DFT results

Task: estimate the r²SCAN result for Sm4IrTl (space group F-43m) (remark: 4f moments left out).
Answer: net moment 0.00 μB per atom